Crystal; System; Method; Remark; ΔWF upon coating (vacuum-level offset, band bending not included) [eV]
adsorbate-free monoclinic HfO2(001) surface; ordered monolayer of the carboxylic acid C3H6O2 (R-COOH → RCOO* + H*, R = ethyl, H* on a surface anion), coverage 2.53 molecules nm⁻², 2 per surface cell; optB88-vdW on rev-vdW-DF2 geometries; "this kind of calculation missed its lab check; such changes were mostly too negative; includes a rearrangement of the surface"; -1.76